Calculated properties

Within LDA (VWN), LuYMg6 in P4/mmm, No. 123 (remark: doubtful) is found to have a density of states within about 0.2 eV of the Fermi level of 0.901 states/eV per atom.
Within r2SCAN+rVV10, W2RuNi2Si4 in P3m1, No. 156 is found to have a density of states within about 0.2 eV of the Fermi level of 0.405 states/eV per atom.
KAgCl3 in R-3c (started as R3c) was studied in DFT-PBEsol, where its density of states within about 0.2 eV of the Fermi level equals 0.254 states/eV per atom and its energy relative to the R-3c structure equals 0.00 meV/atom.
Ba4Ni in Fdd2, No. 43 ((001) in-plane biaxial strain of +2%, no out-of-plane cell relaxation) was studied in DFT-PBEsol, where its density of states within about 0.2 eV of the Fermi level equals 0.862 states/eV per atom, its energy relative to the unstrained cell equals 3.227 meV/atom and its mean in-plane stress, positive in tension equals 0.564 GPa.
Ti2Rh2CoCuAl2 in P-4m2, No. 115 was studied in PBEsol+SOC, where its density of states within about 0.2 eV of the Fermi level equals 0.643 states/eV per atom, its largest spin moment on one atom equals 0.924 μB and its largest orbital moment on one atom, in size equals 0.035 μB.
Within DFT-r2SCAN, Cu5Hg2Al in I4/mmm is found to have a density of states within about 0.2 eV of the Fermi level of 0.244 states/eV per atom.
Within AM05, Mg5Zr4 in I4/mmm, No. 139 is found to have a density of states within about 0.2 eV of the Fermi level of 0.716 states/eV per atom.
Sc3Ga in Immm was studied in DFT-PBEsol, where its density of states within about 0.2 eV of the Fermi level equals 0.887 states/eV per atom, its mean Fermi velocity equals 2.694 10⁵ m/s and its energy relative to the P63/mmc structure equals -1.16 meV/atom.
Within DFT-PBEsol, Lu2ScO2 in I4/mmm (on the lattice of Lu2BiO2) is found to have a density of states within about 0.2 eV of the Fermi level of 1.151 states/eV per atom, an elastic constant C11 of 131.6 GPa, an elastic constant C12 of 83.41 GPa, an elastic constant C13 of 49.43 GPa, an elastic constant C33 of 35.22 GPa and an elastic constant C44 of 38.67 GPa.
Within DFT-PBEsol, Sc3AuGa3Ge2 in P-62m, No. 189 (using the Sc3NiGa3Ge2 cell parameters) is found to have a density of states within about 0.2 eV of the Fermi level of 0.538 states/eV per atom.
Ti2Co3Al in P4/mmm, No. 123 ((001)-plane biaxial strain: -2.25%) was studied in DFT-r2SCAN, where its density of states within about 0.2 eV of the Fermi level equals 0.388 states/eV per atom, its spin polarisation near the Fermi level equals 65.38 % and its largest spin moment on one atom equals 1.254 μB.
Within r2SCAN+SOC, Ta4Mo3Ir in Pmmm (+2.4% biaxial strain in the (001) plane) is found to have a density of states within about 0.2 eV of the Fermi level of 0.543 states/eV per atom, an energy relative to the unstrained cell of 20.84 meV/atom and a mean in-plane stress, positive in tension of 8.098 GPa.
Within revTPSS, CoNiCu in I4mm, No. 107 is found to have a density of states within about 0.2 eV of the Fermi level of 0.870 states/eV per atom, a mean Fermi velocity of 3.315 10⁵ m/s, a spin polarisation near the Fermi level of -60.70 % and a largest spin moment on one atom of 1.709 μB.
Within DFT-PBEsol, Ti2Ta5 in I4/mmm, No. 139 is found to have a density of states within about 0.2 eV of the Fermi level of 1.634 states/eV per atom.
Nb3CoBi in P21/m, No. 11 was studied in DFT (LDA), where its density of states within about 0.2 eV of the Fermi level equals 0.792 states/eV per atom.
MgAu5 in P-62m, No. 189 was studied in SCAN, where its density of states within about 0.2 eV of the Fermi level equals 0.264 states/eV per atom.
Within SCAN, Sc2ZnSb4 in P-4m2, No. 115 is found to have a density of states within about 0.2 eV of the Fermi level of 0.327 states/eV per atom.
Within DFT (LDA), Cu2RhAl3 in P4/mmm, No. 123 (using the Ru2RhAl3 cell parameters) is found to have a density of states within about 0.2 eV of the Fermi level of 0.331 states/eV per atom.
Within DFT-r2SCAN, TaW2S4Se2 in P3m1, No. 156 ((0001) in-plane biaxial strain of +2.25%, no out-of-plane cell relaxation) is found to have a density of states within about 0.2 eV of the Fermi level of 0.270 states/eV per atom.
Hg2ZnSb2 in P3m1, No. 156 ((0001)-plane biaxial strain: -0.5%) was studied in DFT-r2SCAN, where its density of states within about 0.2 eV of the Fermi level equals 0.403 states/eV per atom, its energy relative to the unstrained cell equals 0.402 meV/atom and its mean in-plane stress, positive in tension equals -0.417 GPa.
Within MVS, MgLi3 in Pm-3m, No. 221 is found to have a density of states within about 0.2 eV of the Fermi level of 0.408 states/eV per atom.
IrRuZnGa in F-43m, No. 216 ((110)-plane biaxial strain: -2%) was studied in DFT-r2SCAN, where its density of states within about 0.2 eV of the Fermi level equals 0.849 states/eV per atom, its mean Fermi velocity equals 4.705 10⁵ m/s, its energy relative to the unstrained cell equals 14.95 meV/atom and its mean in-plane stress, positive in tension equals -9.107 GPa.
Within vdW-DF-cx, NbSnS2Se2 in P-3m1, No. 164 ((0001)-plane biaxial strain: +1%) is found to have a density of states within about 0.2 eV of the Fermi level of 0.394 states/eV per atom.
Within PBEsol+D3(BJ), Mg2Y6N in Fm-3m (-0.8% biaxial strain in the (001) plane) is found to have a density of states within about 0.2 eV of the Fermi level of 1.147 states/eV per atom, an energy relative to the unstrained cell of 1.071 meV/atom and a mean in-plane stress, positive in tension of -0.831 GPa.